| Formula | Symmetry | Case | experiment | Functional | Remark | Result |
|---|---|---|---|---|---|---|
| hexagonal Laves phase YOs2 | - | - | band gap 0 eV (C14, a metal, no gap) | vdW-DF | - | calculated band-gap energy 0.0 eV |
| Heusler Co2MnSi | No. 225 | - | ordered moment 3.57 μB (Heusler, for Mn) | r²SCAN | - | density of states within about 0.2 eV of the Fermi energy 0.273 states/eV per atom; average v_F 5.791 10⁵ m/s; DOS spin polarization near E_F 99.55 %; largest on-site spin moment 3.057 Bohr magnetons |
| Si7Ge | P-43m | - | - | PBE0 | doubtful: it includes the strain energy of another functional's geometry | alloy formation energy referenced to the Fd-3m phases of silicon and germanium 4.736 meV/atom |
| GeSi2O6 | C2 | neutral O vacancy (site 1 of 3), 36-atom cell | - | GGA-PBEsol | - | calculated width of the largest electronic gap close to E_F 4.620 eV; calculated occupied-unoccupied gap 4.620 eV |